r2SCAN+rVV10 gives monoclinic Ni2IrTe6 (nickel iridium telluride) [C2/m] (remark: metallic, and in good metals electrons carry most of the heat) a bulk over shear modulus of 1.82, a longitudinal sound speed of 3.35 km/s, a transverse sound speed of 1.88 km/s, a mean sound speed of 2.10 km/s, a Debye temperature of 218 K and a minimum lattice thermal conductivity of 0.48 W/(m K). r2SCAN+rVV10 gives triclinic C12H17NOZn [P-1] a bulk over shear modulus of 2.03, a longitudinal sound speed of 3.46 km/s, a transverse sound speed of 1.89 km/s, a mean sound speed of 2.10 km/s, a Debye temperature of 304 K and a minimum lattice thermal conductivity of 0.95 W/(m K). r2SCAN+rVV10 gives monoclinic MgHg2Te3 (magnesium mercury telluride) [Cc] a bulk over shear modulus of 3.16, a longitudinal sound speed of 3.00 km/s, a transverse sound speed of 1.41 km/s, a mean sound speed of 1.59 km/s, a Debye temperature of 146 K and a minimum lattice thermal conductivity of 0.31 W/(m K). r²SCAN predicts that tetragonal Hf4TiN5 (hafnium titanium nitride) [I4/m] (remark: metallic, and in good metals electrons carry most of the heat) has a bulk over shear modulus of 1.62, a longitudinal sound speed of 6.35 km/s, a transverse sound speed of 3.69 km/s, a mean sound speed of 4.10 km/s, a Debye temperature of 544 K and a minimum lattice thermal conductivity of 1.5 W/(m K).